CsRbTlInTe2 (Pm) was studied in r²SCAN, where its average distance d_avg from Cs to the 6 nearest atoms equals 3.848 Å and its average distance d_avg from Rb to the 6 nearest atoms equals 3.705 Å.